Ba2IrH5 in I4mm / PBEsol / formation energy: -0.60 eV/atom
AlYZn4 in P6/mmm / MACE-MPA-0 (machine-learned potential) / formation energy: -0.28 eV/atom
Nb2Ru6B in Fm-3m / r²SCAN+SOC / formation energy: -0.33 eV/atom
Ge3Si in R-3m / PET-OMat-S (machine-learned potential) / formation energy: 0.01 eV/atom
AgCuCo2O4 in P-6m2 / r²SCAN / formation energy: -1.06 eV/atom
scheelite-type BaWO4 in I41/a / LDA / formation energy: -2.95 eV/atom; vs measured: formation enthalpy = -407.7 kcal/mol, or -2.947 eV/atom (298 K)
GaAl3P3Sb in Amm2 / r²SCAN / formation energy: -0.53 eV/atom
BaCaMg in I4mm / rMS-RPBEl / formation energy: -0.02 eV/atom
Cs5F4Cl in C2/m / AM05 / formation energy: -2.70 eV/atom
Sr2AsBr in R-3m / TPSS / formation energy: -1.69 eV/atom
Nb3WC2N2 in Pmm2 / PET-OMat-S (machine-learned potential) / formation energy: -0.54 eV/atom
Ta8Cd in I4/mmm / HSE06 / formation energy: 0.06 eV/atom
Sr2TeI2 in P-3m1 / RPA@r²SCAN / formation energy: -2.09 eV/atom
Ca3AlO4F in I4/mcm / r²SCAN / formation energy: -3.40 eV/atom
VRuCu2 in P4/mmm / r²SCAN / formation energy: -0.01 eV/atom
CuAgAl2O4 in P-6m2, superlattice with 1/1 periodicity / PBEsol / formation energy: -2.11 eV/atom
SrCoSi6 in P4/mmm / vdW-DF2 / formation energy: 0.08 eV/atom
Sc4N3 in I4/mmm / optB88-vdW (remark: doubtful: it includes the strain energy of another functional's geometry) / formation energy: -1.93 eV/atom
TiRuIrAl in F-43m / rev-vdW-DF2 / formation energy: -0.96 eV/atom
CsRbLi2Hg2Te4 in Cmm2 / PBEsol+SOC (remark: doubtful: it includes the strain energy of another functional's geometry) / formation energy: -0.71 eV/atom
K4Na4SOSe2 in I4mm / r²SCAN / formation energy: -1.24 eV/atom
SrP4 in P21/c / OFR2 (remark: doubtful: it includes the strain energy of another functional's geometry) / formation energy: -0.52 eV/atom
Co2AgAl in P3m1 / HSE06 / formation energy: -0.08 eV/atom
Sr2Zn3Al in Cm / PET-MAD-S 1.6 (machine-learned potential) / formation energy: -0.26 eV/atom